Calculated properties

HSE06 predicts that a gallium vacancy near the interface of SiO2 with the (1-100) surface of GaN (6.2 Å deep in GaN, measured from interface 2, 4-fold coordinated by N) (remark: one site in one model; this method missed its lab check) has a 14N isotropic hyperfine interaction at the main spin-bearing atom, charge state -1 of 19.2 MHz.
HSE06 gives a Ga vacancy with added H near the interface of Al2SiO5 on GaN(0001) (3.5 Å into the GaN from interface 1, the Ga face, (0001), of GaN against Al2SiO5) (remark: one site in one model; a broken-symmetry spin state; this method missed its lab check) a 14N isotropic hyperfine interaction at the main spin-bearing atom, charge state +1 of 31.3 MHz.
HSE06 predicts that N_O near the a-HfO2/a-InGaZn4O7 interface (d = 2.8 Å from interface 2 into a-HfO2, first shell 3 Hf / 1 Zn) (remark: one site in one model; this method missed its lab check) has a 14N isotropic hyperfine interaction at the main spin-bearing atom, charge state 0 of 38.6 MHz.
HSE06 gives N_O with added H near the a-Al2O3/a-InGaZn4O7 interface (a-InGaZn4O7 side of interface 1, d = 2.2 Å) (remark: one site in one model; the passivant doesn't stay bonded at the defect; its depth differs with its charge; this method missed its lab check) a 14N isotropic hyperfine interaction at the main spin-bearing atom, charge state +5 of 48.3 MHz.
HSE06 predicts that an O vacancy with 2 N in place of 2 O beside it near the interface of orthorhombic HfO2(100) on amorphous SiO2 (d = 0.3 Å from interface 1, in the o-HfO2 region) (remark: one site in one model; this method missed its lab check) has a 14N isotropic hyperfine interaction at the main spin-bearing atom, charge state +3 of 41.6 MHz.
HSE06 gives a single aluminum vacancy near the interface of fully strained Al0.5Ga0.5N on (0001)-oriented GaN (1.6 Å deep on the Al0.5Ga0.5N side of interface 1 with Ga-polar (0001) GaN, 4 N neighbours) (remark: one site in one model; the defect moves or rebonds away from this site; this method missed its lab check) a 14N isotropic hyperfine interaction at the main spin-bearing atom, charge state +2 of 54.0 MHz.
HSE06 gives an Al vacancy near the interface of SiO2 on the polar faces of Al0.25Ga0.75N (5.9 Å into the Al0.25Ga0.75N from interface 1, the metal face, (0001), of Al0.25Ga0.75N against SiO2, site bonded to 4 N) (remark: one site in one model; this method missed its lab check) a 14N isotropic hyperfine interaction at the main spin-bearing atom, charge state -1 of 16.2 MHz.
HSE06 gives interstitial C near the interface of nitrided SiO2 on 4H-SiC(11-20) (0.9 Å into the 4H-SiC from interface 2, bonded to 1 C + 2 Si at charge +2, bonded to 4 Si at charge -2) (remark: one site in one model; the defect moves or rebonds away from this site; this method missed its lab check) a 14N isotropic hyperfine interaction at the main spin-bearing atom, charge state +1 of 22.7 MHz.